Formula  Space group  System  Method  Remark  Surface energy per unit area [J/m^2]
Li2ZnGeO4 (lithium zinc orthogermanate)  #7  (011) slab  r2SCAN+rVV10  may be polar  1.12